First-principles data

Within r²SCAN, Cl1 Hg2 P3(11-1) surface (space group No. 15) (Hg-terminated, with Cl beneath) is found to have a surface energy of 0.57 J/m².
ordered Sn0.25Ge0.75Te(110) surface (space group No. 31) (terminated by a half layer of Te, with Ge beneath) was studied in r2SCAN+rVV10, where its surface energy equals 0.36 J/m².
Within r²SCAN, the (101) surface of B11 ZrAg (space group P4/nmm) (ending in Zr over Ag) is found to have a surface energy of 1.77 J/m².
Au2 Te2 Y7(100) surface (space group No. 44) (Au2 Te2 Y7-terminated, with Au2 Te2 Y7 beneath) was studied in r²SCAN, where its surface energy equals 1.08 J/m².
Ho1 Rh2 Si2(101) surface (space group No. 139) (terminated by a half layer of Ho, with Rh beneath) was studied in r²SCAN, where its surface energy equals 2.14 J/m².
Within r2SCAN+rVV10, La3 O1 Zn1(110) surface (space group No. 74) (terminated by a half layer of O, with La beneath) is found to have a surface energy of 1.10 J/m².
Within r²SCAN, Al2 Li3(0001) surface (space group No. 166) (terminated by a half layer of Li, with Li and Al beneath) is found to have a surface energy of 0.73 J/m².
In1 Pd2 Th2(201) surface (space group No. 127) (Pd-terminated, with Th beneath) was studied in r²SCAN, where its surface energy equals 1.19 J/m².
Within r²SCAN, the (101) surface of Sc3CuO (space group P4/mbm) (ending in Sc over ScCuO) is found to have a surface energy of 1.50 J/m².
Cd1 N2 Si1(110) surface (space group No. 33) (CdN-terminated, with Cd beneath) was studied in r²SCAN, where its surface energy equals 2.09 J/m².
H2 O3 P1 Rb1(011) surface (space group No. 14) (H-terminated, with H2O4 beneath) was studied in r²SCAN, where its surface energy equals 0.21 J/m².
Within r²SCAN, B2 Mg2 Ni1 Rh5(110) surface (space group No. 127) (terminated by a half layer of Ni, with MgRh2 beneath) is found to have a surface energy of 2.04 J/m².
Within r²SCAN, Ge2 La1 Mg1 Pd1(001) surface (space group No. 119) (terminated by a half layer of La, with Ge beneath) is found to have a surface energy of 1.40 J/m².
Within r2SCAN+rVV10, F2 O3 Te2(01-1) surface (space group No. 2) (O-terminated, with TeF beneath) is found to have a surface energy of 0.41 J/m².
CrB-type CaSi(001) surface (CaSi-terminated, with CaSi beneath) was studied in r²SCAN, where its surface energy equals 0.78 J/m².
Within r²SCAN, Ag2 F8 Ru1(001) surface (space group No. 12) (AgF2-terminated, with 2 F beneath) is found to have a surface energy of 0.20 J/m².